4H-SiC [P6₃mc], O substituting for C paired with Sc substituting for Si (OC–ScSi), on a hexagonal C lattice site and a quasi-cubic Si lattice site, total spin moment 0 μB in the +1 charge state and 1 μB in the 0 charge state by HISS (remark: from an extrapolated curve; such values missed their lab check) => reorganisation energy λ for q = 0, starting at the q = +1 equilibrium geometry 1.19 eV, dimensionless Huang–Rhys coupling constant S for the defect relaxing in charge state 0 from its charge +1 geometry 27
zinc-blende ZnS, Pb substituting for Zn (PbZn), μ_tot(q = +2) = 0 μB, μ_tot(q = +1) = 1 μB by r²SCAN (remark: such values missed their lab check) => reorganisation energy λ for q = +2, starting at the q = +1 equilibrium geometry 0.39 eV, dimensionless Huang–Rhys coupling constant S for the defect relaxing in charge state +2 from its charge +1 geometry 13, effective phonon frequency ħΩ for charge state +2 in the +2/+1 configuration coordinate diagram 29 meV, reorganisation energy λ for q = +1, starting at the q = +2 equilibrium geometry 0.50 eV, dimensionless Huang–Rhys coupling constant S for the defect relaxing in charge state +1 from its charge +2 geometry 16, effective phonon frequency ħΩ for charge state +1 in the +2/+1 configuration coordinate diagram 30 meV
HfO2 [Pca21], interstitial O, net spin 0 μB at charge +2 and 1 μB at charge +1, in a metastable form at charge +1 by DD-r2SCAN (remark: a lower electronic state was found; one charge is never the lowest (negative U); such values missed their lab check) => reorganisation energy λ for q = +2, starting at the q = +1 equilibrium geometry 2.46 eV, dimensionless Huang–Rhys coupling constant S for the defect relaxing in charge state +2 from its charge +1 geometry 39, effective phonon frequency ħΩ for charge state +2 in the +2/+1 configuration coordinate diagram 61 meV, reorganisation energy λ for q = +1, starting at the q = +2 equilibrium geometry 3.63 eV, dimensionless Huang–Rhys coupling constant S for the defect relaxing in charge state +1 from its charge +2 geometry 100, effective phonon frequency ħΩ for charge state +1 in the +2/+1 configuration coordinate diagram 34 meV
Si, Al at a substitutional site paired with C at an interstitial site (Al_Si–Cᵢ), net magnetization 0 μB (q = +1), 1 μB (q = 0), metastable geometry for q = +1 by HISS (remark: the same atoms are lower as another defect; one charge would lose its carrier to a band; such values missed their lab check) => reorganisation energy λ for q = +1, starting at the q = 0 equilibrium geometry 0.08 eV, dimensionless Huang–Rhys coupling constant S for the defect relaxing in charge state +1 from its charge 0 geometry 3.8, effective phonon frequency ħΩ for charge state +1 in the +1/0 configuration coordinate diagram 21 meV, reorganisation energy λ for q = 0, starting at the q = +1 equilibrium geometry 0.10 eV, dimensionless Huang–Rhys coupling constant S for the defect relaxing in charge state 0 from its charge +1 geometry 4.2, effective phonon frequency ħΩ for charge state 0 in the +1/0 configuration coordinate diagram 23 meV
InGaZnO₄ [P2/m], Sn substituting for Ga paired with W substituting for In (SnGa–WIn), with an ordered cation distribution, In sublattice site surrounded by 6 O at 2.19 Å on average, net spin moment 1 μB when the charge is +3 and 2 μB when it is +2 by r²SCAN (remark: the same atoms are lower as another defect; the pair isn't bound at some charges; from an extrapolated curve; such values missed their lab check) => reorganisation energy λ for q = +2, starting at the q = +3 equilibrium geometry 0.72 eV, dimensionless Huang–Rhys coupling constant S for the defect relaxing in charge state +2 from its charge +3 geometry 19
Ge, C at a substitutional site paired with S at a substitutional site (CGe–SGe), μ_tot(q = +1) = 1 μB, μ_tot(q = 0) = 0 μB by HSE (remark: such values missed their lab check) => reorganisation energy λ for q = +1, starting at the q = 0 equilibrium geometry 0.10 eV, dimensionless Huang–Rhys coupling constant S for the defect relaxing in charge state +1 from its charge 0 geometry 5.0, effective phonon frequency ħΩ for charge state +1 in the +1/0 configuration coordinate diagram 21 meV, reorganisation energy λ for q = 0, starting at the q = +1 equilibrium geometry 0.11 eV, dimensionless Huang–Rhys coupling constant S for the defect relaxing in charge state 0 from its charge +1 geometry 4.9, effective phonon frequency ħΩ for charge state 0 in the +1/0 configuration coordinate diagram 22 meV
ordered Hf₀.₅Zr₀.₅O₂ [Pc], missing O atom paired with H at an interstitial site (V_O–Hᵢ), O site, 2 Hf + 2 Zr neighbours at a mean 2.19 Å, net moment 0 μB at charge -1 and 1 μB at charge -2, metastable form at charge -2 by HSE (remark: such values missed their lab check) => reorganisation energy λ for q = -1, starting at the q = -2 equilibrium geometry 0.85 eV, dimensionless Huang–Rhys coupling constant S for the defect relaxing in charge state -1 from its charge -2 geometry 24, effective phonon frequency ħΩ for charge state -1 in the -1/-2 configuration coordinate diagram 27 meV, effective phonon frequency ħΩ for charge state -2 in the -1/-2 configuration coordinate diagram 25 meV
c-BN, N on the B site (NB), net magnetization 1 μB (q = -1), 0 μB (q = -2), metastable geometry for q = -2 by r²SCAN (remark: such values missed their lab check) => reorganisation energy λ for q = -1, starting at the q = -2 equilibrium geometry 0.72 eV, dimensionless Huang–Rhys coupling constant S for the defect relaxing in charge state -1 from its charge -2 geometry 7.5, effective phonon frequency ħΩ for charge state -1 in the -1/-2 configuration coordinate diagram 86 meV, reorganisation energy λ for q = -2, starting at the q = -1 equilibrium geometry 0.80 eV, dimensionless Huang–Rhys coupling constant S for the defect relaxing in charge state -2 from its charge -1 geometry 8.1, effective phonon frequency ħΩ for charge state -2 in the -1/-2 configuration coordinate diagram 91 meV
HfSiO4 [I41/amd], Sn on Hf's site, net spin 1 μB at charge -1 and 0 μB at charge -2 by r²SCAN (remark: one charge is never the lowest (negative U); such values missed their lab check) => reorganisation energy λ for q = -1, starting at the q = -2 equilibrium geometry 1.21 eV, dimensionless Huang–Rhys coupling constant S for the defect relaxing in charge state -1 from its charge -2 geometry 24, effective phonon frequency ħΩ for charge state -1 in the -1/-2 configuration coordinate diagram 44 meV, reorganisation energy λ for q = -2, starting at the q = -1 equilibrium geometry 1.22 eV, dimensionless Huang–Rhys coupling constant S for the defect relaxing in charge state -2 from its charge -1 geometry 25, effective phonon frequency ħΩ for charge state -2 in the -1/-2 configuration coordinate diagram 42 meV
monoclinic ZrO2 [P21/c], Au on Zr's site, net spin 1 μB at charge +2 and 0 μB at charge +1, in a metastable form at charge +1 by r²SCAN (remark: one charge would lose its carrier to a band; from an extrapolated curve; such values missed their lab check) => reorganisation energy λ for q = +2, starting at the q = +1 equilibrium geometry 0.73 eV, dimensionless Huang–Rhys coupling constant S for the defect relaxing in charge state +2 from its charge +1 geometry 19
alpha-Al₂O₃, Ta substituting for Al (TaAl), net magnetization 1 μB (q = -3), 0 μB (q = -4), metastable geometry for q = -3 by DD-r2SCAN (remark: one charge is never the lowest (negative U); an unsure charge correction; such values missed their lab check) => reorganisation energy λ for q = -3, starting at the q = -4 equilibrium geometry 1.22 eV, dimensionless Huang–Rhys coupling constant S for the defect relaxing in charge state -3 from its charge -4 geometry 22, effective phonon frequency ħΩ for charge state -3 in the -3/-4 configuration coordinate diagram 45 meV, reorganisation energy λ for q = -4, starting at the q = -3 equilibrium geometry 1.23 eV, dimensionless Huang–Rhys coupling constant S for the defect relaxing in charge state -4 from its charge -3 geometry 22, effective phonon frequency ħΩ for charge state -4 in the -3/-4 configuration coordinate diagram 45 meV
alpha-quartz SiO2 [P3221], S on O's site next to Sn on Si's site, net spin 0 μB at charge +2 and 1 μB at charge +1, in a metastable form at charge +1 by HSE (remark: it has rearranged away from the named sites; one charge is never the lowest (negative U); such values missed their lab check) => reorganisation energy λ for q = +2, starting at the q = +1 equilibrium geometry 1.60 eV, reorganisation energy λ for q = +1, starting at the q = +2 equilibrium geometry 1.92 eV
ZnO, Ga substituting for Zn paired with a missing O atom (GaZn–VO), net magnetization 0 μB (q = +3), 1 μB (q = +2), metastable geometry for q = +2 by HSE (remark: one charge is never the lowest (negative U); the pair isn't bound at some charges; from an extrapolated curve; such values missed their lab check) => reorganisation energy λ for q = +2, starting at the q = +3 equilibrium geometry 0.93 eV, dimensionless Huang–Rhys coupling constant S for the defect relaxing in charge state +2 from its charge +3 geometry 50
cubic diamond (C), Mg–vacancy pair (MgC–VC), μ_tot(q = -1) = 3 μB, μ_tot(q = -2) = 2 μB by DD-r2SCAN (remark: the spin is unsure; such values missed their lab check) => reorganisation energy λ for q = -1, starting at the q = -2 equilibrium geometry 0.12 eV, dimensionless Huang–Rhys coupling constant S for the defect relaxing in charge state -1 from its charge -2 geometry 1.6, effective phonon frequency ħΩ for charge state -1 in the -1/-2 configuration coordinate diagram 77 meV, reorganisation energy λ for q = -2, starting at the q = -1 equilibrium geometry 0.12 eV, dimensionless Huang–Rhys coupling constant S for the defect relaxing in charge state -2 from its charge -1 geometry 1.6, effective phonon frequency ħΩ for charge state -2 in the -1/-2 configuration coordinate diagram 77 meV
GaAs, S substituting for As paired with a missing Ga atom (SAs–VGa), μ_tot(q = -1) = 1 μB, μ_tot(q = -2) = 0 μB by HSE (remark: such values missed their lab check) => reorganisation energy λ for q = -1, starting at the q = -2 equilibrium geometry 0.13 eV, dimensionless Huang–Rhys coupling constant S for the defect relaxing in charge state -1 from its charge -2 geometry 9.9, effective phonon frequency ħΩ for charge state -1 in the -1/-2 configuration coordinate diagram 12 meV, reorganisation energy λ for q = -2, starting at the q = -1 equilibrium geometry 0.16 eV, dimensionless Huang–Rhys coupling constant S for the defect relaxing in charge state -2 from its charge -1 geometry 12, effective phonon frequency ħΩ for charge state -2 in the -1/-2 configuration coordinate diagram 13 meV
GaN, S substituting for N paired with a missing Ga atom (SN–VGa), μ_tot(q = -1) = 1 μB, μ_tot(q = -2) = 0 μB by HSE (remark: such values missed their lab check) => reorganisation energy λ for q = -1, starting at the q = -2 equilibrium geometry 0.58 eV, dimensionless Huang–Rhys coupling constant S for the defect relaxing in charge state -1 from its charge -2 geometry 13, effective phonon frequency ħΩ for charge state -1 in the -1/-2 configuration coordinate diagram 37 meV, reorganisation energy λ for q = -2, starting at the q = -1 equilibrium geometry 0.64 eV, dimensionless Huang–Rhys coupling constant S for the defect relaxing in charge state -2 from its charge -1 geometry 14, effective phonon frequency ħΩ for charge state -2 in the -1/-2 configuration coordinate diagram 40 meV